Crystal & Case & Theory & Remark & Result \\
\hline
unsupported (110) nanosheet comprising 3 cationic layers of orthorhombic Pbcn-Hf$_{0.5}$Zr$_{0.5}$O$_{2}$ & Miller indices referred to a 5.0 × 5.7 × 5.2 Å cell, alternating Hf and Zr planes, clean surface & HSE06 on r2SCAN+rVV10 geometries & this method missed its lab check; the k-mesh can miss a band edge & ionization energy from the bulk VBM averaged over both surfaces 7.64 eV \\
a free-standing (111) film of 5 cation layers cut from monoclinic (P21/c) ZrO2 & bare & one-shot HSE06 on r2SCAN+rVV10 orbitals and geometries & this method missed its lab check; the k-mesh can miss a band edge & ionization energy from the bulk VBM averaged over both surfaces 7.93 eV \\
freestanding (001)-oriented tetragonal HfO$_{2}$ (P42/nmc) thin film with a thickness of 6 cation layers & hkl in the 3.6 × 3.6 × 5.2 Å cell setting, 2 H$_{2}$O/25 Å² adsorbed on each face & one-shot HSE06 on r2SCAN+rVV10 orbitals and geometries & not checked against measurements; the film left that phase as it relaxed, and what it became depends on the search; sensitive to the arrangement of H; the k-mesh can miss a band edge & IP (surface with the higher vacuum level) 7.07 eV; ionisation energy on the lower-vacuum-level side 6.25 eV; higher-vacuum-level-side electron affinity 1.46 eV; electron affinity relative to the lower of the film's two vacuum levels 0.64 eV; computed energy gap (counting any surface states) 5.62 eV \\